crystal  space group  theory  cell volume per atom [A^3/atom]
Al4As2O9  Pbam  r2SCAN meta-GGA  11